DFT results

## AlSc<sub>4</sub>YN<sub>6</sub>(100) (C2/m), 4.7 Å thick
r2SCAN+D3(BJ) results
remark: doubtful: the cell's symmetry or starting geometry may have kept it from a lower structure
specific surface energy: 3.5 J m⁻²

## MgHg3SeTe3 (R3m), (11-20) surface, 11.3 Å film
WC results
remark: doubtful: it includes the strain energy of another functional's geometry
specific surface energy: 0.3 J m⁻²